Calculated properties

According to r2SCAN+rVV10, ZrSi2(010) on top of La2Hf2O7(110) (remark: this method failed a lab check: work of separation) has a work of separation of 1.78 J m-2.